NbRu₂IrO₈ (Imm2), 5 GPa by r²SCAN+D3(BJ)-ATM -> average volume per atom 10.6 Å^3/atom
InSn2N (P63/mmc) by PET-OMAD-S (machine-learned potential) -> formation enthalpy 0.21 eV atom⁻¹